{"formula": "Ba2Zr7O16", "sg": "R-3", "case": "temperature: 300", "xc": "HSE06", "lattice thermal conductivity along c at 300 K by the Boltzmann equation in HSE06 [W/(m K)]": 5.69}
{"formula": "Th(TeO3)2", "sg": "P21/c", "case": "temperature: 300", "xc": "HSE06", "lattice thermal conductivity along c at 300 K by the Boltzmann equation in HSE06 [W/(m K)]": 1.36}
{"formula": "monoclinic Sr2ScSbO6", "sg": "P21/c", "case": "temperature: 300", "xc": "HSE06", "lattice thermal conductivity along c at 300 K by the Boltzmann equation in HSE06 [W/(m K)]": 3.53}
{"formula": "GaAlAsP", "sg": "R3m", "case": "temperature: 300, grain: 20", "xc": "HSE06", "lattice thermal conductivity along c at 300 K by the Boltzmann equation in HSE06 [W/(m K)]": 40.05}